The carbon-fluorine pair ($\mathrm{C_{O}}$–$\mathrm{F_{i}}$) in monoclinic hafnium oxide (charge 0, spin 1/2, on the O site with 3 Hf at a mean 2.08 Å, about C1 symmetry, nucleus: Hf with 7 O at 2.04 to 2.22 Å, 3.29 Å from the atom with the most spin) was studied in r2SCAN on HSE06 geometries (remark: a lower, rearranged state exists; the isotropic part lacks core polarization), where its isotropic component of the ¹⁷⁷Hf hyperfine tensor equals 32.7 MHz and its ¹⁷⁷Hf anisotropic hyperfine parameter b (A∥ = a + 2b) equals 1.77 MHz.